| Compound | Space group | Functional | Result |
|---|---|---|---|
| Ti4WIn3 | P4/mmm | r²SCAN | NN Ti–W separation 2.69 Å; NN Ti–In separation 2.95 Å |
| Au4 Cu1 Mn1 | P4/mmm, No. 123 | r²SCAN | number of 3d electrons per manganese atom in filled states 5.5; occupied Mn 3d band center relative to the Fermi level -3.39 eV; number of 3d electrons per copper atom in filled states 9.8; occupied Cu 3d band center relative to the Fermi level -2.40 eV; number of 5d electrons per gold atom in filled states 9.7; occupied Au 5d band center relative to the Fermi level -4.64 eV |
| C12H13N3O3 | P-1, No. 2 | r2SCAN+rVV10 | shear modulus 5.4 GPa; Young's modulus (Y) 14.6 GPa; ν 0.35; theoretical density 1.51 g/cm^3; bulk modulus 13.5 GPa; universal anisotropy index A^U 7.1 |
| K2YCrSe4 | P2/m | r2SCAN+rVV10 | mean atomic volume 26.0 Å³/atom |